Computed values

cadmium hexafluorozirconate(001) surface [Fm-3m, no. 225], 8.4 Å thin film; DFT-PBEsol; E_surf 0.25 J/m²
Pd7SnP2 [Fmmm], (110) surface, 4.0 Å film; DFT (r2SCAN); E_surf 1.20 J/m²
Zr₂RuGa₃(10-10) surface [P6₃/mmc, no. 194], 13.5 Å thin film; PET-OMat-S (machine-learned potential); E_surf 1.37 J/m²
TaPt₂(010) surface [Immm, no. 71], 9.8 Å thin film; PET-MAD-S 1.6 (machine-learned potential); E_surf 2.91 J/m²
SrAu₅Zn(100) surface [I-4m2, no. 119], 7.1 Å thin film; hybrid DFT (HSE06) (remark: doubtful: it includes the strain energy of another functional's geometry); E_surf 0.81 J/m²
Au₂Ag₆Sb(010) surface [Immm, no. 71], 4.3 Å thin film; r2SCAN+rVV10; E_surf 1.22 J/m²
delta-NbNi₃(001) surface, 4.5 Å thin film; DFT (r2SCAN); E_surf 2.68 J/m²
In₈Sn₃(110) surface [C2/m, no. 12], 8.7 Å thin film; DFT (r2SCAN); E_surf 0.30 J/m²
MnSe₂O₅(001) surface [C2/c, no. 15], 10.2 Å thin film; MACE-MPA-0 (machine-learned potential); E_surf 0.18 J/m²
La₃Sb₂S(10-10) surface [P-3m1, no. 164], 3.8 Å thin film; PET-OMat-S (machine-learned potential); E_surf 1.05 J/m²
CsLiHgF6 [P312], (11-20) surface, 5.5 Å film; DFT (r2SCAN) (remark: doubtful: the cells may differ in a second way, such as a distortion that only some of them made, so their differences needn't come from the stated change); E_surf 0.13 J/m²
Cu₂CdGeSeTe₃(010) surface [Cm, no. 8], 8.5 Å thin film; DFT-PBEsol; E_surf 0.49 J/m²
CaBi₂O₄(010) surface [C2/m, no. 12], 8.8 Å thin film; SOGGA (remark: doubtful: it includes the strain energy of another functional's geometry); E_surf 0.87 J/m²
V₂Ti₂O₇(010) surface [C2/m, no. 12], 12.8 Å thin film; PET-OMat-S (machine-learned potential); E_surf 1.01 J/m²
Pt₅PdCu₄(110) surface [P4/mmm, no. 123], 7.7 Å thin film; HISS (remark: doubtful: it includes the strain energy of another functional's geometry); E_surf 1.78 J/m²
Gd2S3 [Pnma], (001) surface, 7.5 Å film; DFT-PBEsol; E_surf 0.89 J/m²
calcium nitride fluoride(001) surface [Fd-3m, no. 227], 12.3 Å thin film; DFT (LDA) (remark: doubtful: it includes the strain energy of another functional's geometry); E_surf 0.77 J/m²
ordered Ag₃In₀.₅Al₀.₅(11-20) surface [R-3, no. 148], 3.8 Å thin film; DFT-PBEsol; E_surf 1.07 J/m²
PdSnS(001) surface [P2₁3, no. 198], 6.1 Å thin film; DFT-PBEsol; E_surf 0.73 J/m²
CaNiCN [P4/nmm], (100) surface, 10.3 Å film; hybrid DFT (HSE06) (remark: doubtful: it includes the strain energy of another functional's geometry); E_surf 1.36 J/m²
MgNi₄P₂(11-20) surface [R-3m, no. 166], 5.6 Å thin film; hybrid DFT (HSE06) (remark: doubtful: it includes the strain energy of another functional's geometry); E_surf 1.44 J/m²
ZrPd2Si2 [Cmc21], (010) surface, 16.8 Å film; hybrid DFT (HSE06) (remark: doubtful: it includes the strain energy of another functional's geometry); E_surf 1.96 J/m²
ZrNbSb(001) surface [I4/mmm, no. 139], 7.4 Å thin film; DFT (r2SCAN); E_surf 0.99 J/m²
HfZrN2 [C2/m], (010) surface, 4.7 Å film; DFT (r2SCAN); E_surf 2.65 J/m²